{"compound": "Li2CuMo2O8", "space_group": "P-1", "method": "PBE+U", "magnetic moment [μB per atom]": 0.08}
{"compound": "TaN (tantalum nitride)", "system": "(11-20) thin film, ≈7 Å thick, Ta → V substitution at the outermost Ta sites", "method": "r²SCAN", "magnetic moment [μB per atom]": 0.37}
{"compound": "CoNiB", "space_group": "Fmmm", "method": "PBEsol", "magnetic moment [μB per atom]": 0.18}
{"compound": "Cu2Sb-type manganese aluminum germanide(100) surface", "system": "3.8 Å thick layer", "method": "PBEsol", "magnetic moment [μB per atom]": 0.96}
{"compound": "CrBr3 (chromium tribromide)", "system": "nanosheet", "method": "PW91", "magnetic moment [μB per atom]": 0.75}
{"compound": "Na2MnCl4(010) surface", "space_group": "Pbam", "system": "5.9 Å thick layer", "method": "PBEsol", "magnetic moment [μB per atom]": 0.71}
{"compound": "GdAl2GaO6", "space_group": "Cm", "method": "PBEsol", "magnetic moment [μB per atom]": 0.70}
{"compound": "alpha-iron(111) surface", "system": "14.6 Å thick layer", "method": "PBEsol", "magnetic moment [μB per atom]": 2.28}
{"compound": "AgIr", "space_group": "P4/mmm", "method": "PBEsol", "remark": "doubtful", "magnetic moment [μB per atom]": 0.18}
{"compound": "FeCoPd2(110) surface", "space_group": "Pmmm", "system": "8.8 Å thick layer", "method": "PW91", "magnetic moment [μB per atom]": 1.42}
{"compound": "Co3Ir", "space_group": "Pmm2", "method": "RPBE", "magnetic moment [μB per atom]": 1.28}
{"compound": "Ta2C (tantalum hemicarbide)", "system": "(10-10) thin film, ≈8 Å thick, Ta → Ti substitution at the outermost Ta sites", "method": "r²SCAN", "magnetic moment [μB per atom]": 0.26}
{"compound": "beta-manganese dioxide(001) surface", "space_group": "P42/mnm", "system": "7.2 Å thick layer", "method": "PBE", "remark": "not the ground state", "magnetic moment [μB per atom]": 0.99}
{"compound": "GdZnSi", "space_group": "P-6m2", "system": "(11-20) surface, 10.2 Å film", "method": "PBEsol", "magnetic moment [μB per atom]": 2.41}
{"compound": "rutile cobalt fluoride", "method": "PBE+U", "magnetic moment [μB per atom]": 1.00}
{"compound": "FeCo2Pt", "space_group": "Pmmm", "method": "PBEsol", "magnetic moment [μB per atom]": 1.56}
{"compound": "PtFeCo3Ni3", "space_group": "C2/m", "method": "revPBE", "magnetic moment [μB per atom]": 1.25}
{"compound": "NiFe(11-20) surface", "space_group": "R-3m", "system": "8.7 Å thick layer", "method": "PBEsol", "magnetic moment [μB per atom]": 1.67}
{"compound": "B20-type manganese monogermanide(001) surface", "system": "4.6 Å thick layer", "method": "LDA", "magnetic moment [μB per atom]": 1.11}
{"compound": "FeCo3", "system": "(001) thin film, ~8 Å thick ({111} of the parent cubic lattice), outermost Fe replaced by Cu", "method": "PBE", "magnetic moment [μB per atom]": 1.23}
{"compound": "Fe5Ni(010) surface", "space_group": "Cmmm", "system": "7.8 Å thick layer", "method": "PBEsol", "magnetic moment [μB per atom]": 2.17}
{"compound": "K4IrO4", "space_group": "I4/m", "method": "PBEsol", "magnetic moment [μB per atom]": 0.33}
{"compound": "Fe2CoNi(110) surface", "space_group": "P4/mmm", "system": "8.1 Å thick layer", "method": "LDA", "magnetic moment [μB per atom]": 1.90}
{"compound": "TaNb2Cr3N6", "space_group": "P31m", "method": "PBEsol", "magnetic moment [μB per atom]": 0.31}